First-principles data

Crystal & Space group & System & Theory & Remark & Result \\
\hline
substitutional Hf on the Si site 4.6 Å below the Si/Ti-terminated C54-TiSi2(131) surface & - & axis convention a < b < c & r2SCAN+rVV10 on rescaled rev-vdW-DF2 geometries & the same calculation in rev-vdW-DF2 missed its lab check on pure metals & substitutional energy of Hf at the Si site (μ_Hf and μ_Si from the pure solids) 1.26 eV \\
Si(110) with a single hydrogen atom chemisorbed on each first-layer silicon atom & - & etch step (*Si)(*SiH)2Si• + BCl3(g) → (*Si)(*SiH)2SiCl + BCl2(g) (the dangling bond taking Cl from BCl3), A_cell = 1.25 nm² & transition-state theory on HSE06-D3(BJ)//r2SCAN+rVV10 with a CCSD(T) cluster correction & this method missed its lab check on barriers; semilocal DFT tends to lower or remove radicals' barriers; the products lie above the transition state & common logarithm of the rate in s⁻¹ per empty site for crossing the barrier from the gas at 1 Torr and 25 °C -12.3; common logarithm of the rate in s⁻¹ per empty site for crossing the barrier from the gas at 1 Torr and 250 °C -6.0; common logarithm of the rate in s⁻¹ per empty site for crossing the barrier from the gas at 1 Torr and 600 °C -2.5; base-10 logarithm of the first-order rate constant in s⁻¹ for reaction of the adsorbed reactant at 25 °C -6.4; base-10 logarithm of the first-order rate constant in s⁻¹ for reaction of the adsorbed reactant at 250 °C 1.7; base-10 logarithm of the first-order rate constant in s⁻¹ for reaction of the adsorbed reactant at 600 °C 6.1 \\
Ge4Se3S & P-1 & P dopant on a Se site (P(Se)), atomically ordered alloy, substitution at the 2i Wyckoff site, 3 neighbouring Ge atoms, average site–Ge distance 2.56 Å & DD-RSH-CAM & - & r_min(P–Se), charge state q = +1 2.33 Å; off-center displacement of P (charge state +1) 0.84 Å; r_min(P–Ge), charge state q = -1 2.44 Å; off-center displacement of P (charge state -1) 0.09 Å \\
amorphous InGa3Zn2O8 with an amorphous HfO2 overlayer & - & O atom (bonded to 3 Hf at 2.01 to 2.17 Å; 3.9 Å from the defect's centre; 3.0 Å into the amorphous HfO2 from the interface) at an O vacancy with added 2 F (charge 0; 0.3 Å into the amorphous HfO2 from the interface) in a stack & hybrid DFT (HSE06) & one small model of the interface & IAO partial charge on O in the ground state -0.77 e \\
gaseous Zr(OMe)4(SMe2) & - & name: (dimethyl sulfide)tetramethoxozirconium & binary-encounter-Bethe (BEB) theory on G0W0 levels//ωB97X-D3(BJ) & not checked against measurements & 10 eV total electron ionisation (EI) cross-section 0.240 Å²; 12 eV total electron ionisation (EI) cross-section 1.91 Å²; 15 eV total electron ionisation (EI) cross-section 5.12 Å²; 20 eV total electron ionisation (EI) cross-section 12.9 Å²; 30 eV total electron ionisation (EI) cross-section 23.9 Å²; 50 eV total electron ionisation (EI) cross-section 33.2 Å² \\
amorphous SiO2 with a surface OH concentration of 4.1 × 10¹⁴ cm⁻² & - & etch step (*O)2Si(OH)2 + HF(g) + NH3(g) → (*O)2SiF(OH) + H2O(g) + NH3(g) (HF replacing OH, with NH3 as the proton's relay), initial d(Si–O) = 1.60, 1.63, 1.64, 1.64 Å at one Si site, 1.45 nm² supercell & ωB97M-V//r2SCAN+rVV10 & not checked against measurements; a proton is already shared or passed in the adsorbed state; one patch of a glass that a learned potential made; one site of one small amorphous model; the surface is metastable, as it has a lower form & initial-state coadsorption energy E_coads for both molecules (negative values indicate binding) -1.62 eV \\
B3 aluminum antimonide & - & Sr dopant on an Al site (Sr(Al)) & hybrid DFT (HSE06) & a charge may not be stable; not checked against measurements & maximum stable charge state 1 e \\
gas-phase dissociation MnCp(CO)(NH3)⁺ → Mn(CO)(NH3)⁺ + Cp & - & - & ωB97M-V//ωB97X-D3(BJ) & not checked against measurements; a ground state's spin is unsure & dissociation energy D_0 3.38 eV \\